{"compound": "Na2AgBi", "space_group": "Cmcm", "method": "r2SCAN+rVV10", "bulk modulus B0 [GPa]": 26}
{"compound": "YRhTe", "space_group": "F-43m", "method": "r2SCAN", "bulk modulus B0 [GPa]": 106}